Calculated properties

1. abstraction reaction InCl$_{3}$ + SiH$_{3}$ → InCl$_{2}$ + SiH$_{3}$Cl in the gas phase: ωB97X-D3(BJ) Hirshfeld partial charge on the In atom of the first product 0.52 e, length of the new silicon–chlorine bond in the second reaction product 2.05 Å, Mayer bond order (MBO) of the newly formed Si–Cl bond in the second product 1.13, partial atomic charge of silicon in the second product (Hirshfeld method) 0.34 e